crystal & case & functional & remark & log10 of the pseudo-first-order Eyring rate constant per bond in s⁻¹ at 80 °C and 1 mol/L etchant \\
\hline
reaction of the OH⁻ anion with Si(OH)$_3$–N(CH$_3$)SiH$_3$ (model compound for SiCN) that cleaves the Si–N linkage in water & 3 additional explicit water molecules, 1 M etchant, associative mechanism & LC-ωPBE-D3(BJ)/SMD//B3LYP-D4 & this method missed its lab check; the change with temperature is unreliable; ωB97M-V's Si-N barriers are far below those from measured etch rates & 3.2 \\
aqueous cleavage of the Si-H bond of SiH2(NH2)-H (a cluster model of hydrogen-rich nitride or polysilazane) by F⁻ & 3 additional explicit water molecules, 1 M etchant, associative mechanism & PBE0-D3(BJ)/SMD//B3LYP-D4 & this method missed its lab check; the change with temperature is unreliable & 1.6 \\